Relaxed structures from a DFT study of Au on Ta's site at the 1/2⟨111⟩ edge dislocation in Ta (Im-3m)

They can include metastable forms and reference structures, such as a clean host or a free molecule. Learned potentials proposed many of the starting structures, and made any amorphous part.

The defect in the perfect supercell (AuTa215), relaxed in PBEsol with the first 40 atoms held:
216
Lattice="22.7373 0 0 11.3687 20.8855 4.0194 0 0 8.0389" pbc="T T T"
Ta 14.211 0 0
Ta 15.158 0 2.68
Ta 15.158 9.283 2.68
Ta 9.474 13.924 2.68
Ta 12.316 13.924 2.68
Ta 15.158 13.924 2.68
Ta 18 13.924 2.68
Ta 14.211 2.321 4.019
Ta 14.211 6.962 4.019
Ta 14.211 11.603 4.019
Ta 22.737 16.244 4.019
Ta 25.58 16.244 4.019
Ta 28.422 16.244 4.019
Ta 13.263 0 5.359
Ta 13.263 9.283 5.359
Ta 10.421 13.924 5.359
Ta 13.263 13.924 5.359
Ta 16.106 13.924 5.359
Ta 18.948 13.924 5.359
Ta 24.632 18.565 5.359
Ta 27.474 18.565 5.359
Ta 12.316 11.603 6.699
Ta 15.158 11.603 6.699
Ta 20.843 16.244 6.699
Ta 23.685 16.244 6.699
Ta 26.527 16.244 6.699
Ta 29.369 16.244 6.699
Ta 14.211 9.283 8.039
Ta 11.369 13.924 8.039
Ta 14.211 13.924 8.039
Ta 17.053 13.924 8.039
Ta 25.58 18.565 8.039
Ta 13.263 11.603 9.379
Ta 16.106 11.603 9.379
Ta 21.79 16.244 9.379
Ta 24.632 16.244 9.379
Ta 27.474 16.244 9.379
Ta 30.316 16.244 9.379
Ta 23.685 18.565 10.719
Ta 26.527 18.565 10.719
Ta 5.677 0.01 0.002
Ta 17.055 0.001 0.001
Ta 19.899 0.004 0.002
Ta 4.742 2.313 1.347
Ta 7.567 2.323 1.338
Ta 10.416 2.319 1.339
Ta 13.264 2.321 1.339
Ta 16.105 2.32 1.34
Ta 18.949 2.323 1.343
Ta 21.801 2.327 1.342
Ta 4.74 6.963 1.342
Ta 10.415 6.961 1.34
Ta 13.264 6.961 1.34
Ta 16.106 6.962 1.34
Ta 18.949 6.963 1.343
Ta 21.8 6.959 1.341
Ta 1.888 2.288 1.359
Ta 24.624 6.991 1.353
Ta 3.786 0.013 2.675
Ta 9.472 0.001 2.679
Ta 12.314 0.001 2.679
Ta 18.003 0.002 2.679
Ta 20.845 0.003 2.68
Ta 3.804 4.639 2.721
Ta 6.627 4.64 2.662
Ta 9.47 4.64 2.68
Ta 12.316 4.641 2.678
Ta 15.158 4.641 2.679
Ta 18.007 4.643 2.683
Ta 20.857 4.641 2.677
Ta 23.686 4.64 2.672
Ta 6.638 9.287 2.684
Ta 9.473 9.281 2.679
Ta 12.313 9.281 2.679
Ta 18.002 9.282 2.68
Ta 20.843 9.282 2.68
Ta 23.685 9.285 2.682
Ta 26.527 9.27 2.674
Ta 20.842 13.925 2.68
Ta 23.685 13.923 2.681
Ta 26.527 13.922 2.679
Ta 29.368 13.922 2.68
Ta 2.842 2.328 4.021
Ta 5.671 2.33 4.02
Ta 8.52 2.321 4.018
Ta 11.367 2.322 4.018
Ta 17.055 2.322 4.019
Ta 19.901 2.323 4.021
Ta 22.75 2.331 4.02
Ta 5.672 6.951 4.019
Ta 8.52 6.959 4.018
Ta 11.367 6.961 4.019
Ta 17.054 6.961 4.02
Ta 19.902 6.962 4.021
Ta 22.751 6.952 4.019
Ta 25.58 6.955 4.018
Ta 8.525 11.602 4.018
Ta 11.369 11.603 4.02
Ta 17.053 11.604 4.019
Ta 19.896 11.603 4.02
Ta 22.737 11.602 4.019
Ta 25.579 11.597 4.02
Ta 28.419 11.602 4.019
Ta 11.368 16.246 4.02
Ta 14.211 16.246 4.019
Ta 17.051 16.246 4.019
Ta 19.894 16.247 4.02
Ta 31.264 16.246 4.019
Ta 24.617 4.644 5.317
Ta 1.895 0.012 5.364
Ta 7.579 0 5.358
Ta 10.419 0 5.359
Ta 16.108 0.001 5.36
Ta 18.949 0.001 5.36
Ta 4.735 4.642 5.366
Ta 7.565 4.641 5.362
Ta 10.415 4.64 5.356
Ta 13.263 4.642 5.359
Ta 16.106 4.642 5.36
Ta 18.952 4.643 5.359
Ta 21.794 4.643 5.377
Ta 7.577 9.279 5.359
Ta 10.418 9.281 5.359
Ta 16.108 9.282 5.36
Ta 18.95 9.282 5.36
Ta 21.783 9.288 5.351
Ta 24.636 9.27 5.364
Ta 27.477 9.287 5.354
Ta 7.58 13.925 5.36
Ta 21.791 13.923 5.359
Ta 24.633 13.924 5.361
Ta 27.475 13.922 5.358
Ta 10.422 18.568 5.358
Ta 13.264 18.566 5.358
Ta 16.105 18.567 5.359
Ta 18.946 18.567 5.36
Ta 21.79 18.565 5.359
Ta 30.317 18.565 5.36
Ta 3.798 2.291 6.686
Ta 6.622 2.324 6.697
Ta 9.472 2.32 6.696
Ta 12.316 2.321 6.699
Ta 15.157 2.322 6.699
Ta 18.006 2.321 6.699
Ta 20.856 2.327 6.703
Ta 23.681 2.319 6.697
Ta 6.621 6.955 6.697
Ta 9.472 6.96 6.696
Ta 12.316 6.962 6.699
Ta 15.157 6.962 6.699
Ta 18.006 6.963 6.7
Ta 20.855 6.959 6.701
Ta 23.68 6.969 6.692
Ta 26.533 6.995 6.68
Ta 6.631 11.6 6.7
Ta 9.474 11.603 6.699
Ta 18.001 11.603 6.699
Ta 20.844 11.601 6.698
Ta 23.686 11.602 6.699
Ta 26.527 11.602 6.701
Ta 9.473 16.243 6.699
Ta 12.315 16.245 6.701
Ta 15.158 16.245 6.698
Ta 18 16.245 6.699
Ta 12.314 20.881 6.704
Ta 18.007 20.88 6.708
Ta 0.005 0.011 8.038
Ta 2.841 0.011 8.038
Ta 8.525 0.002 8.038
Ta 11.368 0 8.038
Au 2.841 4.641 8.038
Ta 5.717 4.637 8.037
Ta 8.533 4.64 8.039
Ta 11.367 4.641 8.036
Ta 14.211 4.641 8.039
Ta 17.055 4.642 8.041
Ta 19.888 4.642 8.039
Ta 22.704 4.645 8.04
Ta 5.679 9.271 8.039
Ta 8.523 9.279 8.037
Ta 11.367 9.281 8.038
Ta 17.054 9.282 8.04
Ta 19.897 9.28 8.04
Ta 22.744 9.272 8.037
Ta 25.58 9.272 8.039
Ta 8.526 13.922 8.04
Ta 19.896 13.921 8.038
Ta 22.739 13.922 8.039
Ta 25.58 13.922 8.04
Ta 28.422 13.922 8.039
Ta 11.371 18.566 8.04
Ta 14.211 18.571 8.039
Ta 17.053 18.566 8.039
Ta 19.895 18.565 8.038
Ta 22.738 18.564 8.04
Ta 28.422 18.565 8.038
Ta 31.265 18.566 8.041
Ta 7.566 6.956 9.375
Ta 7.579 11.602 9.377
Ta 10.421 11.602 9.379
Ta 18.949 11.603 9.379
Ta 21.792 11.6 9.375
Ta 24.634 11.602 9.377
Ta 27.474 11.6 9.378
Ta 10.422 16.246 9.378
Ta 13.264 16.245 9.379
Ta 16.105 16.245 9.377
Ta 18.948 16.243 9.378
Ta 16.105 20.883 9.376
Ta 33.152 20.881 9.374
Ta 12.316 18.568 10.719
Ta 15.157 18.566 10.72
Ta 17.999 18.568 10.722
Ta 20.842 18.565 10.718
Ta 29.369 18.566 10.718
Ta 32.212 18.566 10.721
